Simulation summary

Ta2CrC3 (Immm), +1% biaxial strain in the (001) plane by MACE-MPA-0 (machine-learned potential) => energy relative to the unstrained cell 3.334 meV/atom, mean in-plane stress, positive in tension 5.094 GPa